Computed values

Ir2NiAu2 (space group R-3m) (on the lattice of Ir2Cu2Ni) was studied in PBEsol (remark: without LO-TO splitting), where its highest Γ-point phonon frequency equals 356 1/cm.

Within PBEsol+D3, NaLiSeO4 (space group I-4) (remark: without LO-TO splitting) is found to have a highest Γ-point phonon frequency of 855 1/cm.

Within r²SCAN+D3(BJ), H₂HgNCl (space group No. 51) (remark: without LO-TO splitting) is found to have a highest Γ-point phonon frequency of 3367 1/cm.

Within PET-MAD-S 1.6 (machine-learned potential), Sc₂GeS₄ (space group No. 12) (remark: without LO-TO splitting) is found to have a highest Γ-point phonon frequency of 324 1/cm.